Simulation summary

We ran r2SCAN on Pbca Hf₀.₅Zr₀.₅O₂ with 3.12% Sr cation-site substitution, 1.56% compensating O-site vacancies and 1.56% uncompensated O-site vacancies (zero pressure, one Zr₁₆Hf₁₅SrO₆₂ SQS) (remark: not checked against measurements) and found that its relative energy (polar Pca2_1 phase = 0) is -17.0 meV per formula unit.
When antisite disorder in Sc2Al (space group P63/mmc) (long-range order parameter 0.76, where 1 is ordered and 0 random) is calculated with LDA on PBEsol geometries, the Fermi-level DOS per atom is 1.2 states/(eV atom) and the energy per atom relative to the perfect crystal is 0.071 eV/atom.
When an O atom (bonded to 2 In and 1 Ga; 2.59 Å from the defect) at interstitial H (charge -1; as H on metal; nearest metals In at 1.9 Å, In at 2.1 Å, Ga at 2.3 Å, Ga at 2.6 Å and In at 2.8 Å) in amorphous multicomponent oxide with In, Ga and Zn cations in a mole ratio of 10:1:1 is calculated with r2SCAN (remark: not checked against measurements; a learned potential made the glass; usually not the lowest form at this charge; without the cell's charged background, about 0.2 eV higher per unit of positive charge; with the core hole its sign may differ), the initial-state O 1s core-level shift (CLS) from the mean O binding energy in the defect-free film is 0.34 eV and the ΔE_B(O 1s, initial state) with respect to the same site in the defect-free cell is -0.04 eV.
When the reaction Sn* + PEt3(g) → Sn(PEt3)* at a top Sn atom (originally bonded to 6 F) on (001) surface of SnF₄ (surface area of 1.65 nm² per cell) is calculated with ωB97M-V//r2SCAN+rVV10 (remark: not checked against measurements; a state may be metastable), the ligand uptake energy (negative = exothermic) is -2.66 eV.
We ran r2SCAN ΔSCF on HSE06 geometries on a Ga atom (bonded to 3 O at 1.76 to 2.05 Å and 1 N at 1.96 Å; 1.8 Å from the defect's centre; 1.4 Å into the amorphous SiO2 from the interface at the N face (000-1) of GaN) at an O vacancy (charge +2; 1.7 Å into the amorphous SiO2 from the interface at the N face (000-1) of GaN) in a stack of SiO₂/GaN stack with interfaces on the polar GaN faces (remark: atoms' shifts narrowly missed their lab check; one small model of the interface; atoms move off their sites; includes this model's interface dipole) and found that its Ga 2p XPS peak shift towards higher binding energy from the mean peak position inside defect-free GaN is 2.39 eV.
When an O atom (bonded to 2 In and 2 Ga; 2.59 Å from the defect) at interstitial H (charge -1; as H on metal; nearest metals Ga at 1.6 Å, Ga at 2.3 Å, Ga at 2.4 Å, Ga at 2.9 Å and In at 3.2 Å) in a-In-Ga-O (cation ratio In:Ga = 1:5) is calculated with r2SCAN (remark: such values missed their lab check; a learned potential made the glass; usually not the lowest form at this charge), the oxygen-17 quadrupolar coupling C_Q is -3.18 MHz and the electric-field-gradient (EFG) asymmetry η is 0.86.
When Sc adatom on a free-standing 1T-PtSe₂ monolayer with a nearest-neighbour Se divacancy across the layer, one vacancy in the top and one in the bottom face (at the site with the largest binding energy) is calculated with r2SCAN+rVV10 (remark: a lower state that displaces an atom of the sheet isn't counted), the atom–sheet distance, measured from the sheet's mid-plane is 1.26 Å, the Bader charge of Sc is 1.70 e, the Hirshfeld magnetic moment of Sc is 0.06 Bohr magnetons, the net spin moment is 1 Bohr magnetons, the shortest Sc-Pt distance is 2.45 Å and the shortest Sc-Se distance is 2.65 Å.
When the transition state of the gas-phase protolysis Rh(CH3O)F5 + CH3OH → Rh(CH3O)2F4 + HF (doublet path) is calculated with ωB97X-D3(BJ), the imaginary-mode wavenumber (magnitude) is 693 cm⁻¹, the sum of Hirshfeld atomic charges Σq over the fragment from reactant 1 is -0.16 e and the integrated spin density on the atoms of reactant 1 is 1.02.
When an O atom (bonded to 4 In at 2.05 to 2.35 Å) in a-In-Zn-O (cation ratio In:Zn = 1:1) (sample 6, generated by quenching, no defect introduced) is calculated with r2SCAN (remark: such values missed their lab check; a learned potential made the glass), the oxygen-17 quadrupolar coupling C_Q is 1.98 MHz and the electric-field-gradient (EFG) asymmetry η is 0.18.
We ran RPBE//rev-vdW-DF2 on MoO₂Br₂* → MoO₂Br* + Br* on Mo(110) precovered with 3.6 C₂H₅/nm² (in-plane cell area 1.12 nm²) (remark: the layer rearranges into a higher form than its reference, and a lower one may exist; the saddle has no imaginary mode on a rigid slab) and found that its intrinsic activation energy of the surface step, from the adsorbed reactant is 0.38 eV.
When a free-standing (100) film of 6 cation layers cut from non-polar orthorhombic (Pbcn) Hf0.5Zr0.5O2 (indexed on a 4.9 × 5.7 × 5.2 Å cell, Hf and Zr in alternate planes, with 1 × (O replaced by NH) on each face per 30 Å² cell) is calculated with r2SCAN+rVV10 (remark: not checked against measurements), the energy of the uncleaved crystal above the bulk monoclinic phase (space group P21/c) is 131.9 meV per cation.
When the reaction 1/2 N2(g) → N(surface) on Ag(111) slab, initially bare, with N surface coverage of 1.2 atoms per square nanometre (surface area of 0.86 nm² per cell) is calculated with rev-vdW-DF2//r2SCAN+rVV10 (remark: r2SCAN+rVV10 missed its lab check), the average ΔE of reaction over the coverage range from zero to the present coverage is 2.87 eV.
We ran r2SCAN+rVV10 on the reaction GaMe3 → GaMe2* + Me* (dissociative adsorption) on Ta(110) clean surface (A = 1.23 nm² per surface cell) and found that its Bader partial charge of the reacting gallium atom at the transition state is 0.59 e and its Bader partial charge of the reacting carbon atom at the transition state is -0.55 e.
When an O atom (bonded to 1 Ga and 2 Zn; 3.57 Å from the defect) at an O vacancy holding one H (charge -1; as H on metal; the missing O was bonded to 1 In, 1 Ga and 1 Zn; nearest metals Zn at 2.2 Å, Ga at 2.2 Å, In at 2.5 Å, Ga at 2.8 Å and Zn at 3.1 Å) in amorphous multicomponent oxide with In, Ga and Zn cations in a mole ratio of 1:4:1 is calculated with LAK on r2SCAN geometries (remark: such values missed their lab check; a learned potential made the glass; it may ionize in a larger cell; metals trap two of the electrons, and in HSE06 such forms are almost never as stable as charge +1; the sign means little, as η is near 1), the oxygen-17 quadrupolar coupling C_Q is -3.35 MHz.
We ran r2SCAN on a Ga vacancy near the interface of pseudomorphic Al0.25Ga0.75N on GaN(0001) (3.5 Å into the Al0.25Ga0.75N from interface 2, the N face, (000-1), of GaN against Al0.25Ga0.75N, at a site bonded to 4 N) (remark: one site in one model; a metastable level in HSE06; the defect moves or rebonds away from this site; includes a wider rearrangement of the stack; the same calculation in HSE06 missed its lab check) and found that its E(+3/+2) − E_V, with E_V of GaN is 0.35 eV.
When interstitial F at the coincidence interface of B20 CoSi(001) with two sheets of graphene (one solute atom per 0.77 nm², matched at 4:15 surface cells, rotated by 15°, graphene strained by 0.8% and -3%) is calculated with r2SCAN+rVV10 (remark: the same calculation in r2SCAN missed its lab check; an idealized interface, with no sites tried inside the graphene; r2SCAN probably overstates its magnetism; may not be fully relaxed; the host has moments that may be an artifact; the interface was relaxed in a higher electronic state), the Rice-Wang strengthening energy per solute atom (positive = strengthening, negative = embrittling), solute remaining on the CoSi surface is -0.64 eV and the change in ideal work of separation per unit area on solute segregation, solute remaining on the CoSi surface is -0.13 J/m2.
When one CO2 molecule in amorphous GeSe₂ network (at the transition state in the bottleneck of one simulation cell, centered 2.42 Å from the nearest atom of the unperturbed glass, shortest contact O···Se 2.83 Å) is calculated with r2SCAN+rVV10 (remark: a learned potential made the glass), the net molecular charge (Bader) is -0.11 e, the longest intramolecular bond length is 1.169 Å, the maximum displacement d_max of any glass atom is 1.07 Å and the glass strain energy is 0.71 eV.
When the reaction MoH2Cp2* → MoH2(cyclo[CCHCHCHCH])(Cp)* + H* on Si-terminated tetragonal MoSi2(112) precovered with 3.0 (Cp) per nm² (in-plane cell area 1.65 nm²) is calculated with harmonic transition-state theory on r2SCAN+rVV10//rev-vdW-DF2 (remark: the same calculation in rev-vdW-DF2 missed its lab check on clean surfaces' barriers; the search may have missed a lower arrangement of the layer; may be too fast, as any rise to the separated fragments isn't counted), the log₁₀ of the forward rate constant k_f (s⁻¹) at 200 °C is 0.0, the log₁₀ of the forward rate constant k_f (s⁻¹) at 300 °C is 2.2, the log₁₀ of the forward rate constant k_f (s⁻¹) at 400 °C is 3.7 and the log10 of the reactive sticking probability at 300 °C, assuming no blocking by the layer is -7.0.
When one impact of a neutral 25 eV Ne atom on fluorinated (-111) facet of m-HfO₂ carrying 18.3 F per nm² (impinging along the normal, aimed 0.1 Å from the highest Hf, with the line 0.54 Å from an F atom 1.8 Å over the top and 0.10 Å from an Hf atom in the top level, surface at 0 K, depths below the host's highest atom (above it negative)) is calculated with r2SCAN molecular dynamics (remark: one trajectory, not a mean), the shortest projectile–atom distance in the 33.5 fs snapshot is 2.15 Å, the shortest projectile–atom distance in the 43 fs snapshot is 1.87 Å, the shortest projectile–atom distance in the 62.9 fs snapshot is 2.11 Å, the shortest projectile–atom distance in the 92.2 fs snapshot is 2.26 Å, the shortest projectile–atom distance in the 121.9 fs snapshot is 2.41 Å and the shortest projectile–atom distance in the 141.5 fs snapshot is 3.10 Å.
When the F interstitial paired with a vanadium atom occupying a Si lattice site in 4H-silicon carbide (space group No. 186) (4H polytype, charge +2, on the Si site with 4 C at 1.88 to 1.89 Å, atom: V with 1 F at 1.88 Å, 4 C at 1.92 to 2.05 Å and 3 Si at 2.51 to 2.52 Å, part of the defect) is calculated with r2SCAN ΔSCF (remark: such values missed their lab check, which had only other elements), the V 2p core-level binding-energy shift relative to vanadium (V) on the Si site at charge +1 is 0.40 eV, the initial-state part of the V 2p shift relative to vanadium (V, which isn't a vacancy) on Si's site at charge +1 is 0.48 eV and the screening (final-state) component of the V 2p binding-energy shift vs. vanadium (V) substituting on the Si site, charge +1 is -0.08 eV.
We ran DD-PBE0 on HSE06 geometries on a Hf–Ga defect pair (Hf_Al–Ga_Al) in alpha-alumina (space group No. 167) (charge 0, spin 1/2, about C3 symmetry, nucleus: Al with 6 O at 1.80 to 2.00 Å, 2.91 Å from the atom with the most spin, mean of 3 alike) (remark: this charge is never the stable one; the isotropic part lacks core polarization) and found that its a_iso(²⁷Al) is -3.21 MHz and its axial part b of the aluminum-27 hyperfine interaction (A∥ = A_iso + 2b) is 0.52 MHz.
We ran HSE06 ΔSCF on r2SCAN geometries on an O atom (neighbours Ga at 1.86 Å (which has 4 O), In at 2.08 Å (5 O), In at 2.09 Å (6 O)) in amorphous multicomponent oxide with In, Ga and Zn cations in a mole ratio of 2:3:1 (sample 5, generated by quenching, no defect introduced) (remark: not checked against measurements; a learned potential made the glass) and found that its O 1s binding energy relative to the average for oxygen in the defect-free film is -0.18 eV.
We ran HSE06+D3(BJ) on W-on-Hf substitution near the interface between an amorphous HfO₂ overlayer and a WSe₂ monolayer (a-HfO₂ side, 3.4 Å from interface 1, site with 6 O nearest neighbors) (remark: one site in one model; one charge is only metastable; the glass itself may hold the carrier; this method missed its lab check) and found that its defect level (-1/-2) above the valence band edge of monolayer WSe₂ is 2.61 eV, its depth of the (-1/-2) trap level below the conduction band edge of monolayer WSe₂ is -0.86 eV, its -1/-2 CTL referenced to the VBM of amorphous HfO₂ is 4.96 eV and its conduction band minimum of amorphous HfO₂ minus the (-1/-2) charge transition level is 0.60 eV.
We ran ωB97M-V/SMD//B3LYP-D4 on the silicon nitride cluster model Si(NHSiH₃)(NH₂)₂-NH₂ in the second intermediate state of its Si–N bond-breaking reaction with aqueous H₂F₃⁻ (3 further explicit waters, etchant at 1 mol/L, associative path; at this point: adduct) and found that its Wiberg bond order between the central Si and the leaving N is 0.42, its q_IAO(central Si) is 1.76 e, its intrinsic atomic orbital (IAO) charge of the departing nitrogen is -0.77 e and its Wiberg bond index of the newly formed Si–F bond is 0.47.